[r²SCAN+rVV10] Mo (110)/β-silicon nitride-type Si₃N₄ (0001) (remark: this method failed its lab check): work of separation = 3.08 J/m², work of adhesion (at most twice the metal's surface energy) = 3.08 J/m², contact angle = 95 degrees
[r²SCAN+rVV10] InSe (0001) (P6₃/mmc) with a tetragonal Ti₅Se₄ (110) overlayer (remark: this method failed a lab check: work of separation): work of separation = 0.36 J/m²